First-principles data

With r2SCAN, we obtain for W₂HfN₃ (P2/m, monoclinic) (at 10 GPa) a mean density of states in a window of roughly ±0.4 eV centred on E_F of 0.507 states/eV per atom.
With r2SCAN, we obtain for HfMo2TiO8 (P2/m) (+1.5% uniaxial strain along [001]) a mean density of states in a window of roughly ±0.4 eV centred on E_F of 0.307 states/eV per atom, a spin polarization near the Fermi level of 99.36 %, a largest single-site spin moment (m_max) of 1.053 μB, a ΔE vs. the undeformed cell of 1.137 meV atom⁻¹ and a uniaxial stress (tension positive) of 2.147 GPa.